First-principles data

We ran HSE on ordered CuTe0.375Se0.125S0.5 (P1) (remark: doubtful: it includes the strain energy of another functional's geometry) and found that its E_form is -0.12 eV per atom.
When NbNiAl2 (I-4m2) is calculated with DFT-LDA (remark: doubtful: it includes the strain energy of another functional's geometry), the E_form is -0.26 eV per atom.
When ordered W0.5Mo0.5Ge2 (Cmmm) is calculated with HSE (remark: doubtful: it includes the strain energy of another functional's geometry), the E_form is -0.06 eV per atom.
When ZnGaSnSb3 (Imm2) is calculated with SevenNet-0 (machine-learned potential), the E_form is -0.07 eV per atom.